[r2SCAN+rVV10] Hf0.5Zr0.5O2 (Pca2₁) doped with Ge at 3.12% of the cation sublattice, fully relaxed (zero stress), one Zr16Hf15GeO64 SQS realization, single ferroelectric domain, Voigt axes 1 ∥ long lattice vector and 3 ∥ P counted from fluorite (remark: not checked against measurements): elastic constant C44 = 89 GPa, elastic constant C55 = 86 GPa, elastic constant C66 = 125 GPa
[PBEsol] polar orthorhombic ZrO2 (space group Pca2_1) with 6.25% of the cations replaced by Al and 6.25% by Ta, ε_biax = -2%, (001) film, one Zr28Al2Ta2O64 SQS, monodomain, axes: 1 long, 3 along P (P = 0 in fluorite) (remark: not checked against measurements): elastic constant C44 = 81 GPa, elastic constant C55 = 85 GPa, elastic constant C66 = 124 GPa
[LDA] polar Pca2₁ HfO2 containing Mn on 6.25% of cation sites together with compensating O-site vacancies on 3.12% of O sites, fully relaxed (zero stress), one Hf30Mn2O62 SQS realization, single ferroelectric domain, Voigt axes 1 ∥ long lattice vector and 3 ∥ P counted from fluorite (remark: not checked against measurements): elastic constant C44 = 82 GPa, elastic constant C55 = 83 GPa, elastic constant C66 = 119 GPa
[LDA] polar Pca2₁ HfO2 containing In on 6.25% of cation sites together with compensating O-site vacancies on 1.56% of O sites, fully relaxed (zero stress), one Hf30In2O63 SQS realization, single ferroelectric domain, Voigt axes 1 ∥ long lattice vector and 3 ∥ P counted from fluorite (remark: not checked against measurements): elastic constant C44 = 89 GPa, elastic constant C55 = 91 GPa, elastic constant C66 = 127 GPa
[PBEsol] polar orthorhombic (Pca21) HfO2 with Zr on 50% of the cation sites, stress-free, one quasi-random Hf16Zr16O64 cell, single domain, axis 1 the long one and 3 along the polarization as counted from fluorite (remark: not checked against measurements): elastic constant C44 = 87 GPa, elastic constant C55 = 89 GPa, elastic constant C66 = 128 GPa
[LDA] polar orthorhombic (Pca21) Hf0.5Zr0.5O2, ε_biax = -2%, (011) film, one Hf16Zr16O64 SQS, monodomain, axes: 1 long, 3 along P (P = 0 in fluorite) (remark: not checked against measurements): elastic constant C44 = 90 GPa, elastic constant C55 = 105 GPa, elastic constant C66 = 147 GPa
[LDA] polar Pca2₁ Hf0.5Zr0.5O2 containing Sb on 12.5% of cation sites together with compensating O-site vacancies on 3.12% of O sites, fully relaxed (zero stress), one Hf14Zr14Sb4O62 SQS realization, single ferroelectric domain, Voigt axes 1 ∥ long lattice vector and 3 ∥ P counted from fluorite (remark: not checked against measurements): elastic constant C44 = 79 GPa, elastic constant C55 = 67 GPa, elastic constant C66 = 105 GPa
[r2SCAN] polar orthorhombic (Pca21) HfO2 with Gd on 6.25% of the cation sites and compensating vacancies on 1.56% of the O sites, (001) film at -2% biaxial strain, one quasi-random Hf30Gd2O63 cell, single domain, axis 1 the long one and 3 along the polarization as counted from fluorite (remark: not checked against measurements): elastic constant C44 = 94 GPa, elastic constant C55 = 92 GPa, elastic constant C66 = 137 GPa
[r2SCAN] polar orthorhombic (Pca21) HfO2, (011) film at -1% biaxial strain, single domain, axis 1 the long one and 3 along the polarization as counted from fluorite (remark: not checked against measurements): elastic constant C44 = 98 GPa, elastic constant C55 = 101 GPa, elastic constant C66 = 144 GPa
[PBEsol] polar Pca2₁ ZrO2 containing Sr on 3.12% of cation sites together with compensating O-site vacancies on 1.56% of O sites, ε_biax = -3%, (111) film, one Zr31SrO63 SQS, monodomain, axes: 1 long, 3 along P (P = 0 in fluorite) (remark: not checked against measurements): elastic constant C44 = 80 GPa, elastic constant C55 = 84 GPa, elastic constant C66 = 114 GPa
[r2SCAN+rVV10] polar Pca2₁ ZrO2 containing Ba on 6.25% of cation sites together with compensating O-site vacancies on 3.12% of O sites, ε_biax = 0%, (001) film, one Zr30Ba2O62 SQS, monodomain, axes: 1 long, 3 along P (P = 0 in fluorite) (remark: not checked against measurements): elastic constant C44 = 82 GPa, elastic constant C55 = 75 GPa, elastic constant C66 = 99 GPa
[LDA] polar orthorhombic (Pca21) Hf0.5Zr0.5O2 with Ba on 6.25% of the cation sites and compensating vacancies on 3.12% of the O sites, stress-free, one quasi-random Hf15Zr15Ba2O62 cell, single domain, axis 1 the long one and 3 along the polarization as counted from fluorite (remark: not checked against measurements): elastic constant C44 = 86 GPa, elastic constant C55 = 83 GPa, elastic constant C66 = 108 GPa
[r2SCAN] charge-compensated W-doped polar orthorhombic Hf0.5Zr0.5O2 (Pca2_1) with W on 12.5% and vacancies on 6.25% of the cation sites, fully relaxed (zero stress), one Zr14Hf12W4O64 SQS realization, single ferroelectric domain, Voigt axes 1 ∥ long lattice vector and 3 ∥ P counted from fluorite (remark: not checked against measurements; the polar phase is strongly distorted): elastic constant C44 = 54 GPa, elastic constant C55 = 37 GPa, elastic constant C66 = 77 GPa
[PBEsol] polar Pca2₁ Hf0.5Zr0.5O2 containing Sr on 6.25% of cation sites together with compensating O-site vacancies on 3.12% of O sites, ε_biax = -2%, (111) film, one Hf15Zr15Sr2O62 SQS, monodomain, axes: 1 long, 3 along P (P = 0 in fluorite) (remark: not checked against measurements): elastic constant C44 = 75 GPa, elastic constant C55 = 71 GPa, elastic constant C66 = 91 GPa
[PBEsol] polar orthorhombic (Pca21) HfO2 with Si on 12.5% of the cation sites, with the dopants filling adjacent cation planes in turn, normal to the polar phase's a axis, stress-free, Hf28Si4O64 cell, single domain, axis 1 the long one and 3 along the polarization as counted from fluorite (remark: not checked against measurements): elastic constant C44 = 88 GPa, elastic constant C55 = 72 GPa, elastic constant C66 = 115 GPa
[r2SCAN] polar Pca2₁ HfO2 containing Mn on 9.38% of cation sites together with compensating O-site vacancies on 4.69% of O sites, fully relaxed (zero stress), one Hf29Mn3O61 SQS realization, single ferroelectric domain, Voigt axes 1 ∥ long lattice vector and 3 ∥ P counted from fluorite (remark: not checked against measurements; the polar phase is strongly distorted): elastic constant C44 = 67 GPa, elastic constant C55 = 43 GPa, elastic constant C66 = 65 GPa
[LDA] HfO2 (Pca2₁) doped with Ce at 6.25% of the cation sublattice, ε_biax = +1%, (111) film, one Hf30Ce2O64 SQS, monodomain, axes: 1 long, 3 along P (P = 0 in fluorite) (remark: not checked against measurements): elastic constant C44 = 90 GPa, elastic constant C55 = 88 GPa, elastic constant C66 = 128 GPa
[PBEsol] polar orthorhombic HfO2 (space group Pca2_1) with 6.25% of the cations replaced by Al and 6.25% by Nb, fully relaxed (zero stress), one Hf28Al2Nb2O64 SQS realization, single ferroelectric domain, Voigt axes 1 ∥ long lattice vector and 3 ∥ P counted from fluorite (remark: not checked against measurements): elastic constant C44 = 85 GPa, elastic constant C55 = 78 GPa, elastic constant C66 = 118 GPa
[r2SCAN] oxygen-deficient ferroelectric o-phase HfO2 (Pca2_1), uncompensated, O-site vacancy fraction 4.69%, mechanically free, Hf32O61 cell, monodomain, long axis as 1, polarization as 3, sign of P taken from the fluorite reference (remark: not checked against measurements): elastic constant C44 = 95 GPa, elastic constant C55 = 93 GPa, elastic constant C66 = 136 GPa
[r2SCAN+rVV10] polar Pca2₁ Hf0.5Zr0.5O2 containing Tm on 18.8% of cation sites together with compensating O-site vacancies on 4.69% of O sites, fully relaxed (zero stress), one Hf13Zr13Tm6O61 SQS realization, single ferroelectric domain, Voigt axes 1 ∥ long lattice vector and 3 ∥ P counted from fluorite (remark: not checked against measurements; the polar phase is strongly distorted): elastic constant C44 = 71 GPa, elastic constant C55 = 62 GPa, elastic constant C66 = 88 GPa
[PBEsol] polar Pca2₁ ZrO2 containing La on 6.25% of cation sites together with compensating O-site vacancies on 1.56% of O sites, ε_biax = +3%, (001) film, one Zr30La2O63 SQS, monodomain, axes: 1 long, 3 along P (P = 0 in fluorite) (remark: not checked against measurements): elastic constant C44 = 67 GPa, elastic constant C55 = 29 GPa, elastic constant C66 = 65 GPa
[PBEsol] polar Pca2₁ HfO2 containing Al on 6.25% of cation sites together with compensating O-site vacancies on 1.56% of O sites, ε_biax = +1%, (111) film, one Hf30Al2O63 SQS, monodomain, axes: 1 long, 3 along P (P = 0 in fluorite) (remark: not checked against measurements): elastic constant C44 = 75 GPa, elastic constant C55 = 56 GPa, elastic constant C66 = 102 GPa
[PBEsol] polar orthorhombic (Pca21) HfO2 with Y on 6.25% of the cation sites and Ta on 6.25% of the cation sites, stress-free, one quasi-random Hf28Y2Ta2O64 cell, single domain, axis 1 the long one and 3 along the polarization as counted from fluorite (remark: not checked against measurements): elastic constant C44 = 89 GPa, elastic constant C55 = 89 GPa, elastic constant C66 = 129 GPa
[HSE06] polar Pca2₁ HfO2 containing Ni on 3.12% of cation sites together with compensating O-site vacancies on 1.56% of O sites, fully relaxed (zero stress), one Hf31NiO63 SQS realization, single ferroelectric domain, Voigt axes 1 ∥ long lattice vector and 3 ∥ P counted from fluorite (remark: not checked against measurements): elastic constant C44 = 92 GPa, elastic constant C55 = 83 GPa, elastic constant C66 = 123 GPa
[r2SCAN] polar Pca2₁ HfO2 containing Ba on 3.12% of cation sites together with compensating O-site vacancies on 1.56% of O sites, ε_biax = -3%, (111) film, one Hf31BaO63 SQS, monodomain, axes: 1 long, 3 along P (P = 0 in fluorite) (remark: not checked against measurements): elastic constant C44 = 96 GPa, elastic constant C55 = 97 GPa, elastic constant C66 = 134 GPa
[LDA] polar orthorhombic (Pca21) Hf0.75Zr0.25O2, fully relaxed (zero stress), one Hf24Zr8O64 SQS realization, single ferroelectric domain, Voigt axes 1 ∥ long lattice vector and 3 ∥ P counted from fluorite (remark: not checked against measurements): elastic constant C44 = 94 GPa, elastic constant C55 = 100 GPa, elastic constant C66 = 142 GPa
[LDA] polar Pca2₁ ZrO2 containing Mg on 3.12% of cation sites together with compensating O-site vacancies on 1.56% of O sites, fully relaxed (zero stress), one Zr31MgO63 SQS realization, single ferroelectric domain, Voigt axes 1 ∥ long lattice vector and 3 ∥ P counted from fluorite (remark: not checked against measurements): elastic constant C44 = 80 GPa, elastic constant C55 = 83 GPa, elastic constant C66 = 119 GPa
[r2SCAN+rVV10] polar orthorhombic ZrO2 (space group Pca2_1) with 3.12% of the cations replaced by Gd and 3.12% by Ta, fully relaxed (zero stress), one Zr30GdTaO64 SQS realization, single ferroelectric domain, Voigt axes 1 ∥ long lattice vector and 3 ∥ P counted from fluorite (remark: not checked against measurements): elastic constant C44 = 87 GPa, elastic constant C55 = 88 GPa, elastic constant C66 = 124 GPa
[r2SCAN+rVV10] polar Pca2₁ ZrO2 containing Y on 6.25% of cation sites together with compensating O-site vacancies on 1.56% of O sites, ε_biax = +2%, (001) film, one Zr30Y2O63 SQS, monodomain, axes: 1 long, 3 along P (P = 0 in fluorite) (remark: not checked against measurements): elastic constant C44 = 76 GPa, elastic constant C55 = 59 GPa, elastic constant C66 = 90 GPa
[HSE06] Pca21-phase HfO2 with scandium on 6.25% of its cation sites, 1.56% of its O sites vacant to compensate and a further 1.56% vacant without compensation, fully relaxed (zero stress), one Hf30Sc2O62 SQS realization, single ferroelectric domain, Voigt axes 1 ∥ long lattice vector and 3 ∥ P counted from fluorite (remark: not checked against measurements): elastic constant C44 = 91 GPa, elastic constant C55 = 84 GPa, elastic constant C66 = 121 GPa
[r2SCAN] polar orthorhombic (Pca21) Hf0.5Zr0.5O2 with Al on 6.25% of the cation sites and compensating vacancies on 1.56% of the O sites, (001) film at 0% biaxial strain, one quasi-random Hf15Zr15Al2O63 cell, single domain, axis 1 the long one and 3 along the polarization as counted from fluorite (remark: not checked against measurements): elastic constant C44 = 72 GPa, elastic constant C55 = 56 GPa, elastic constant C66 = 96 GPa
[LDA] polar orthorhombic (Pca21) Hf0.5Zr0.5O2 with Sc on 12.5% of the cation sites and compensating vacancies on 3.12% of the O sites, (001) film at -2% biaxial strain, one quasi-random Hf14Zr14Sc4O62 cell, single domain, axis 1 the long one and 3 along the polarization as counted from fluorite (remark: not checked against measurements; the polar phase is strongly distorted): elastic constant C44 = 66 GPa, elastic constant C55 = 65 GPa, elastic constant C66 = 100 GPa